First-principles data

We ran HSE06, with r2SCAN's spin-orbit correction on SbAsS3 (space group Pnma) and found that its calculated photodiode Eg is 1.25 eV.

When N-phase NaNbO3 is calculated with r2SCAN, the density is 4.55 g/cm³, the formation energy ΔEcp relative to the most competing phases is -51 meV/atom and the E_coh is 5.95 eV/atom. Experimentally, NaNbO3 (lueshite, Pbcm) has a density of 4.44 g/cm³.

We ran r2SCAN on Rb4TeO5 (space group I4, #79) and found that its density is 4.47 g/cm³, its formation energy ΔEcp relative to the most competing phases is 15 meV/atom and its E_coh is 3.49 eV/atom.

We ran r2SCAN on TlWSbO6 (space group Ima2, #46) and found that its mean atomic volume is 15.2 A^3/atom.